Simulation summary

orthorhombic CaSrGe (Pnma) was studied in r²SCAN with the gap of HSE06, with independent particles, where its largest principal value of the long-wavelength refractive index n$_{∞}$ equals 3.55 and its WDD single-effective-oscillator energy E$_{o}$ equals 2.6 eV. cubic ordered MgTe$_{0.75}$Se$_{0.25}$ (P$\bar{4}$3m) was studied in r²SCAN+rVV10 with the gap of HSE06, with independent particles, where its largest principal value of the long-wavelength refractive index n$_{∞}$ equals 2.23 and its WDD single-effective-oscillator energy E$_{o}$ equals 6.1 eV. Within r²SCAN with the gap of HSE06, with independent particles, monoclinic Al$_{2}$CaO$_{4}$ (P2$_{1}$/m) is found to have a largest principal value of the long-wavelength refractive index n$_{∞}$ of 1.73 and a WDD single-effective-oscillator energy E$_{o}$ of 12.9 eV. Within r²SCAN with the gap of HSE06, with independent particles, orthorhombic As$_{2}$Se$_{3}$ (Pnma) is found to have a largest principal value of the long-wavelength refractive index n$_{∞}$ of 4.52 and a WDD single-effective-oscillator energy E$_{o}$ of 2.8 eV. Within r²SCAN with the gap of HSE06, with independent particles, rhombohedral InCdAsS (R3m) is found to have a largest principal value of the long-wavelength refractive index n$_{∞}$ of 2.90 and a WDD single-effective-oscillator energy E$_{o}$ of 2.9 eV. Within r²SCAN+rVV10 with the gap of HSE06, with independent particles, orthorhombic CdBaGeTe$_{4}$ (Ama2) is found to have a largest principal value of the long-wavelength refractive index n$_{∞}$ of 2.94 and a WDD single-effective-oscillator energy E$_{o}$ of 3.8 eV. Within r²SCAN with the gap of HSE06, with independent particles, Zr3SiO8 (I-42m) is found to have a largest principal value of the long-wavelength refractive index n$_{∞}$ of 2.07 and a WDD single-effective-oscillator energy E$_{o}$ of 10.3 eV. La3Ga5O12 (Ia-3d) was studied in r²SCAN with the gap of HSE06, with independent particles, where its largest principal value of the long-wavelength refractive index n$_{∞}$ equals 1.92 and its WDD single-effective-oscillator energy E$_{o}$ equals 10.5 eV. Within r²SCAN with the gap of HSE06, with independent particles, rock-salt SrO (Fm-3m) is found to have a largest principal value of the long-wavelength refractive index n$_{∞}$ of 1.82 and a WDD single-effective-oscillator energy E$_{o}$ of 9.8 eV. BeGeAs2 (I-42d) was studied in r²SCAN with the gap of HSE06, with independent particles, where its largest principal value of the long-wavelength refractive index n$_{∞}$ equals 3.28 and its WDD single-effective-oscillator energy E$_{o}$ equals 4.3 eV. tetragonal Ti$_{2}$Pb$_{3}$O$_{7}$ (I4/mmm) was studied in r²SCAN with the gap of HSE06, with independent particles, where its largest principal value of the long-wavelength refractive index n$_{∞}$ equals 2.59 and its WDD single-effective-oscillator energy E$_{o}$ equals 6.3 eV. Within r²SCAN with the gap of HSE06, with independent particles, monoclinic ordered K$_{1.5}$Na$_{0.5}$WO$_{4}$ (C2/c) is found to have a largest principal value of the long-wavelength refractive index n$_{∞}$ of 1.71 and a WDD single-effective-oscillator energy E$_{o}$ of 10.3 eV. Within r²SCAN+rVV10 with the gap of G0W0@r²SCAN, with independent particles, Ba2ThS6 (P42/nmc) (gap: G0W0) is found to have a largest principal value of the long-wavelength refractive index n$_{∞}$ of 2.27 and a WDD single-effective-oscillator energy E$_{o}$ of 7.3 eV. orthorhombic CuAsS$_{2}$ (Pnma) was studied in r²SCAN with the gap of HSE06, with independent particles, where its largest principal value of the long-wavelength refractive index n$_{∞}$ equals 3.55 and its WDD single-effective-oscillator energy E$_{o}$ equals 3.5 eV. Within r²SCAN with the gap of HSE06, with independent particles, tetragonal SnTi$_{2}$PbO$_{6}$ (P4/mmm) is found to have a largest principal value of the long-wavelength refractive index n$_{∞}$ of 2.68 and a WDD single-effective-oscillator energy E$_{o}$ of 6.0 eV. rhombohedral ScBiTe$_{3}$ (R3m) was studied in r²SCAN with the gap of HSE06, with independent particles, where its largest principal value of the long-wavelength refractive index n$_{∞}$ equals 3.84 and its WDD single-effective-oscillator energy E$_{o}$ equals 2.8 eV. Within r²SCAN with the gap of HSE06, with independent particles, M'-type TaYO$_{4}$ is found to have a largest principal value of the long-wavelength refractive index n$_{∞}$ of 2.09 and a WDD single-effective-oscillator energy E$_{o}$ of 9.9 eV. Within r²SCAN with the gap of HSE06, with independent particles, orthorhombic Sn$_{3}$Ti$_{2}$O$_{10}$ (Cmm2) is found to have a largest principal value of the long-wavelength refractive index n$_{∞}$ of 2.20 and a WDD single-effective-oscillator energy E$_{o}$ of 8.0 eV. Ti2SnO6 (P-31m) was studied in r²SCAN with the gap of HSE06, with independent particles, where its largest principal value of the long-wavelength refractive index n$_{∞}$ equals 2.31 and its WDD single-effective-oscillator energy E$_{o}$ equals 7.3 eV. Within r²SCAN with the gap of HSE06, with independent particles, K2NiF4-type TiSr$_{2}$O$_{4}$ (gap: own) is found to have a largest principal value of the long-wavelength refractive index n$_{∞}$ of 2.07 and a WDD single-effective-oscillator energy E$_{o}$ of 8.2 eV. PbIn2O5 (Pnma) was studied in r²SCAN with the gap of HSE06, with independent particles, where its largest principal value of the long-wavelength refractive index n$_{∞}$ equals 2.26 and its WDD single-effective-oscillator energy E$_{o}$ equals 5.5 eV. cubic HfTe$_{3}$O$_{8}$ (Ia$\bar{3}$) was studied in r²SCAN with the gap of HSE06, with independent particles, where its largest principal value of the long-wavelength refractive index n$_{∞}$ equals 2.02 and its WDD single-effective-oscillator energy E$_{o}$ equals 8.5 eV. Within r²SCAN+rVV10 with the gap of HSE06, with independent particles, rhombohedral Ga$_{2}$Mg$_{3}$Se$_{6}$ (R3) is found to have a largest principal value of the long-wavelength refractive index n$_{∞}$ of 2.31 and a WDD single-effective-oscillator energy E$_{o}$ of 5.9 eV. orthorhombic ZnY$_{2}$BaO$_{5}$ (Pnma) was studied in r²SCAN with the gap of HSE06, with independent particles, where its largest principal value of the long-wavelength refractive index n$_{∞}$ equals 1.99 and its WDD single-effective-oscillator energy E$_{o}$ equals 10.1 eV.